CaCdPd [Pnma], (100) slab, 10.8 Å thin film by HSE (remark: doubtful: it includes the strain energy of another functional's geometry) -> surface formation energy 1.04 J m⁻²
AgCu2Sc4Zn [R-3m], neutral zinc vacancy (V(Zn)), 32 atoms per supercell by r²SCAN -> mean radial displacement of the defect's first coordination shell (positive outward) -0.061 angstrom, maximum atomic displacement in the host lattice 0.081 angstrom